Task: estimate the transition-state theory on HSE06-D3(BJ)//r2SCAN+rVV10 with a ωB97M-V cluster correction result for the etch step (*O)2SiF2 + CH3F(g) → (*O)SiF3 + *OCH3 (CH3F breaking the Si-O back bond) on amorphous SiO₂ with 4.1 × 10¹⁴ F atoms/cm² (at the Si that starts bonded to F at 1.56, F at 1.58, O at 1.60 and O at 1.61 Å, whose 1.61 Å bond breaks, 1.45 nm² cell) (remark: r2SCAN+rVV10 missed its lab check on barriers; one patch of a glass that a learned potential made; one site of one small amorphous model; the surface is metastable, as it has a lower form).
Answer: decadic logarithm of the barrier-crossing frequency per vacant site in s⁻¹ from the gas at 1 Torr and 25 °C -36.0, decadic logarithm of the barrier-crossing frequency per vacant site in s⁻¹ from the gas at 1 Torr and 250 °C -19.7, decadic logarithm of the barrier-crossing frequency per vacant site in s⁻¹ from the gas at 1 Torr and 600 °C -10.8, log10(k/s⁻¹) for barrier crossing from the adsorbed state at 25 °C -30.9, log10(k/s⁻¹) for barrier crossing from the adsorbed state at 250 °C -13.0 and log10(k/s⁻¹) for barrier crossing from the adsorbed state at 600 °C -3.4

Q: What does transition-state theory on rev-vdW-DF2//r2SCAN+rVV10 give for the reaction SiH2I2(g) → SiH2I* + I* (dissociative adsorption) at the two atoms of one dimer (bare Si and bare Si) on otherwise Cl-covered Si(001)-2×1 (2.36 nm² cell) (remark: r2SCAN+rVV10 missed its lab check on barriers)?
A: The log10 of the number of barrier crossings per second per free site from the gas at 1 Torr, 800 °C is 3.9, the log10 of the number of barrier crossings per second per free site from the gas at 1 Torr, 1000 °C is 3.4, the log10(k/s⁻¹) from the adsorbed state at 400 °C is 11.6, the log10(k/s⁻¹) from the adsorbed state at 600 °C is 11.7, the log10(k/s⁻¹) from the adsorbed state at 800 °C is 11.8 and the log10(k/s⁻¹) from the adsorbed state at 1000 °C is 11.8.